Simulation summary

TiVSi in R3m (at 12 gigapascals) was studied in GGA-PBEsol, where its N(E) within ~0.4 eV of EF equals 0.884 states/eV per atom.

ThVB4 in Cmmm was studied in WC, where its N(E) within ~0.4 eV of EF equals 0.272 states/eV per atom.

HfZrMo2Si2 in Pmc21 (-0.8% biaxial strain in the (001) plane) was studied in MS2, where its N(E) within ~0.4 eV of EF equals 0.429 states/eV per atom.

Within GGA-PBE, CoZn2O3 in Cmc21 (spins alternating (001) planes) (remark: doubtful) is found to have a N(E) within ~0.4 eV of EF of 0.169 states/eV per atom.

Within GGA-PBEsol, hercynite (FeAl2O4) (remark: doubtful) is found to have a N(E) within ~0.4 eV of EF of 0.401 states/eV per atom.

SnZnTe2 in I4/mcm was studied in LDA, where its N(E) within ~0.4 eV of EF equals 0.471 states/eV per atom.

Ta3Al3C5 in P63/mmc (under uniaxial strain of +0.5% in the [1-100] direction) was studied in GGA-PBEsol, where its N(E) within ~0.4 eV of EF equals 0.260 states/eV per atom, its E(ε) − E(0) equals 0.211 meV atom⁻¹ and its applied uniaxial stress (σ > 0 for tension) equals 1.819 GPa.

Within PBEsol+D3(BJ), BaLaAu10 in Pmmm is found to have a N(E) within ~0.4 eV of EF of 0.424 states/eV per atom.